Computed values

- Sr<sub>2</sub>(CO<sub>3</sub>)<sub>2</sub>Cl (space group C2/m, monoclinic): r²SCAN magnetization 0.073 T, electron spin polarisation at ε<sub>F</sub> -100 %
- MnO2 (space group P63mc): r²SCAN+U+rVV10 magnetization 1.12 T
- Sc<sub>2</sub>HfCo<sub>3</sub> (space group P-3m1, trigonal): r²SCAN magnetization 0.16 T, electron spin polarisation at ε<sub>F</sub> 52 %
- Sc<sub>6</sub>FeTe<sub>2</sub> (space group P-62m, hexagonal): r²SCAN magnetization 0.13 T, electron spin polarisation at ε<sub>F</sub> -3 %
- FeCoAs<sub>4</sub> (space group P2/m, monoclinic): r²SCAN magnetization 0.003 T, electron spin polarisation at ε<sub>F</sub> -17 %
- PtAlIrO6 (space group P-31c): r²SCAN magnetization 0.26 T, electron spin polarisation at ε<sub>F</sub> -94 %
- Na2ThPuF8 (space group I-4m2): r²SCAN magnetization 0.39 T, electron spin polarisation at ε<sub>F</sub> 96 %
- La8CoPd2 (space group C2/m): r²SCAN magnetization 0.028 T, electron spin polarisation at ε<sub>F</sub> 13 %
- Ti<sub>12</sub>AgIn<sub>3</sub> (space group P4/mmm, tetragonal): r²SCAN magnetization 0.69 T, electron spin polarisation at ε<sub>F</sub> 44 %
- Rb<sub>2</sub>Pu<sub>3</sub>RuO<sub>12</sub> (space group P2, monoclinic): r²SCAN magnetization 0.37 T
- Ba<sub>4</sub>AgBi (space group C2/c, monoclinic): r²SCAN magnetization 0.041 T, electron spin polarisation at ε<sub>F</sub> 11 %
- FePd<sub>6</sub>Pt<sub>5</sub> (space group Immm, orthorhombic): r²SCAN magnetization 0.44 T, electron spin polarisation at ε<sub>F</sub> -29 %
- ordered Ba<sub>0.5</sub>Sr<sub>0.125</sub>Ca<sub>0.375</sub> (space group Pmn2<sub>1</sub>, orthorhombic): r²SCAN magnetization 0.002 T, electron spin polarisation at ε<sub>F</sub> 29 %
- CoPd<sub>4</sub>Cu (space group P4/mmm, tetragonal): r²SCAN magnetization 0.41 T, electron spin polarisation at ε<sub>F</sub> -54 %
- Y4Pt (space group I-42d): r²SCAN magnetization 0.094 T, electron spin polarisation at ε<sub>F</sub> 9 %
- CsPbPuCl6 (space group C2): r²SCAN+U magnetization 0.16 T
- GdGaGe<sub>2</sub>O<sub>7</sub> (space group P2<sub>1</sub>/c, monoclinic): r²SCAN magnetization 0.61 T
- Cs<sub>2</sub>LaNp<sub>3</sub>O<sub>12</sub> (space group R-3m, rhombohedral): r²SCAN magnetization 0.020 T, electron spin polarisation at ε<sub>F</sub> 34 %
- Ba<sub>2</sub>Cu<sub>2</sub>F<sub>7</sub> (space group P-1, triclinic): r²SCAN+U magnetization 0.062 T
- LaCeMo<sub>2</sub>O<sub>8</sub> (space group I-4, tetragonal): r²SCAN+U magnetization 0.21 T
- Zr2VRh5 (space group Pbam): r²SCAN magnetization 0.042 T, electron spin polarisation at ε<sub>F</sub> 29 %
- Ti7V6 (space group R-3m): r²SCAN magnetization 0.25 T, electron spin polarisation at ε<sub>F</sub> -30 %
- MnFeRh<sub>4</sub>Al<sub>2</sub> (space group P4/mmm, tetragonal): r²SCAN magnetization 0.98 T, electron spin polarisation at ε<sub>F</sub> 56 %
- RaPuCl<sub>6</sub> (space group R-3, rhombohedral): r²SCAN+U magnetization 0.17 T
- Tl<sub>2</sub>CaUSe<sub>4</sub> (space group P2/m, monoclinic): r²SCAN+rVV10 magnetization 0.099 T
- Hf<sub>2</sub>Zn<sub>3</sub>Al (space group P6<sub>3</sub>/mmc, hexagonal): r²SCAN magnetization 0.19 T, electron spin polarisation at ε<sub>F</sub> -17 %
- CaVO(AsO<sub>4</sub>) (space group P2<sub>1</sub>, monoclinic): r²SCAN magnetization 0.24 T
- K<sub>3</sub>Sr<sub>2</sub>PuO<sub>6</sub> (space group C2/m, monoclinic): r²SCAN+U magnetization 0.17 T
- CeHICl (space group P-3m1, trigonal): r²SCAN+rVV10 magnetization 0.11 T
- CoMnAlO4 (space group P4122): r²SCAN+U magnetization 0.16 T
- NpMoO<sub>4</sub>(OH)<sub>2</sub> (space group P-1, triclinic): r²SCAN+U magnetization 0.31 T
- Y<sub>4</sub>CoAg<sub>3</sub> (space group P4/mmm, tetragonal): r²SCAN magnetization 0.059 T, electron spin polarisation at ε<sub>F</sub> -2 %